Computed values

| Formula | Functional | C-N distance in the transition state (breaking bond) [Å] | Magnitude of the transition state's imaginary frequency (rigid slab) [cm-1] | Net Bader charge on the adsorbate in the transition state [e] | Zero-point correction to the forward barrier [eV] |
|---|---|---|---|---|---|
| the reaction CH3NH2* → CH3* + NH2* on Pt(111) | rev-vdW-DF2 | 2.14 | 663 | 0.07 | -0.22 |